{"formula": "zincblende GaP", "case": "B_Ga center, charge-neutral", "xc": "HSE06 (partly with r²SCAN force constants) + T-matrix and Boltzmann transport", "remark": "the same calculation in r2SCAN missed its lab check", "lattice thermal conductivity at 300 K (1e17 defects/cm³) [W/(m K)]": 114, "lattice thermal conductivity at 300 K (1e18 defects/cm³) [W/(m K)]": 113, "lattice thermal conductivity at 300 K (1e19 defects/cm³) [W/(m K)]": 103, "lattice thermal conductivity at 300 K (1e20 defects/cm³) [W/(m K)]": 64.0, "lattice thermal conductivity at 300 K (1e21 defects/cm³) [W/(m K)]": 24.4}
{"formula": "decomposition of CCCC* into 2 C2* over the Ru/Si-terminated (110) surface of RuSi in the CsCl structure", "xc": "optB88-vdW//rev-vdW-DF2", "remark": "not checked against measurements; the surface itself rearranges", "reaction energy (each species adsorbed separately) [eV]": 0.25}
{"formula": "bond scission in a free Ni(CO)2(NH3) molecule to form Ni(CO)2 and NH3", "xc": "B2GP-PLYP-D3(BJ)//ωB97X-D3(BJ)", "remark": "not checked against measurements", "bond dissociation energy at 0 K [eV]": 1.22}
{"formula": "1,3-dimethylimidazol-2-ylidene adsorbed on Si(100)-(2×1), with one OH and one H on each dimer, and every OH on the same side of the row", "case": "molecularly adsorbed at 0.85 per nm²", "xc": "r²SCAN+rVV10", "remark": "at best metastable, as a reacted form is lower in r2SCAN+rVV10", "deformation energy of the surface [eV]": 0.32, "deformation energy of the adsorbate [eV]": 0.03, "interaction energy of the deformed adsorbate and surface [eV]": -1.35, "nonlocal dispersion term of the adsorption energy [eV]": -0.24}
{"formula": "H out-diffusion at the Rh(111) surface", "case": "without tunnelling corrections, from the most favourable site 2.15–4.3 Å deep to the most favourable one in the first 2.15 Å below the surface, 1.8 H atoms/nm²", "xc": "rev-vdW-DF2 + harmonic transition-state theory", "log10 of the rate constant in s⁻¹ (200 °C)": 6.8, "log10 of the rate constant in s⁻¹ (300 °C)": 7.9, "log10 of the rate constant in s⁻¹ (400 °C)": 8.6}
{"formula": "amorphous phase of GeS2", "case": "reaction Ge-S + H2O → Ge-OH + H-S of one molecule with one Ge-S bond, after reaction at a typical 2.23 Å bond between the Ge under attack (4 S neighbors) and the leaving S (2 Ge neighbors, bond angle 109°)", "xc": "r²SCAN+rVV10", "remark": "a learned potential made the glass", "distance from the attacked Ge to the leaving S [Å]": 3.70, "distance from the attacked Ge to the molecule's O [Å]": 1.79, "distance from the molecule's O to the transferred H [Å]": 2.05, "distance from the leaving S to the transferred H [Å]": 1.35}
{"formula": "a free-standing (001) film of 6 cation layers cut from polar orthorhombic (Pca21) ZrO2", "case": "polar axis c, 1×2 cell, with 2 × (OH⁻ added on the positive face and H⁺ added on the negative face), doped with 1 Ge for Zr per 53 Å² cell, dopants in the outermost cation layer at the polarization's positive face", "xc": "PBEsol on r²SCAN+rVV10 geometries", "remark": "not checked against measurements; sensitive to the arrangement of H", "change on doping in the vacuum-level step (polarization's positive face minus polarization's negative face) [eV]": -0.08}
{"formula": "CH2NC(CH3)NCH adsorbed on Ni-terminated δ-Ni2Si(100) (axes b < a < c)", "xc": "optB88-vdW//rev-vdW-DF2", "remark": "the same calculation in rev-vdW-DF2 missed its lab check", "formation energy (against CH4(g), NH3(g) and H2(g)) [eV]": 5.00}
{"formula": "amorphous InGaZnO4 with 6.9 OH/nm²", "case": "HfCl4 adsorbed on a full inhibitor layer of butanethiol (bound by BuSH + OH* → C4H9S* + H2O; 5.2 per nm²), less one molecule per cell,, 1.16 nm² of surface per supercell", "xc": "optB88-vdW//r²SCAN+rVV10", "remark": "not checked against measurements; includes a rearrangement of the surface; one patch of a glass that a learned potential made; the slab has a lower form", "molecular adsorption energy (negative if bound) [eV]": -0.96}
{"formula": "a-SiCN:H (39 at.% H, Si36N22C28H54)", "case": "one Ar atom, at the limiting constriction of one cell, ringed by 12 Si, 5 C and 7 N atoms, centre 1.4 Å from the nearest atom of the unperturbed matrix, nearest contact Ar–H at 2.29 Å, in the transition state", "xc": "r²SCAN+rVV10", "remark": "the glass is a bond-switching model", "Bader charge of Ar [e]": -0.02, "largest displacement of an atom of the glass [Å]": 1.27, "strain energy of the glass [eV]": 0.92}
{"formula": "monoclinic HfO2", "sg": "P21/c", "case": "interstitial O, net spin 1 μB at charge +1 and 0 μB at charge 0", "xc": "DD-r²SCAN", "remark": "such values missed their lab check", "vertical emission energy if radiative (electron capture at charge +1) [eV]": 3.39}
{"formula": "dissociation of adsorbed N2H4 into adsorbed NH2NH and H on Mo(111)", "xc": "r²SCAN+rVV10//rev-vdW-DF2", "remark": "not checked against measurements", "reaction energy (each species adsorbed separately) [eV]": -1.28}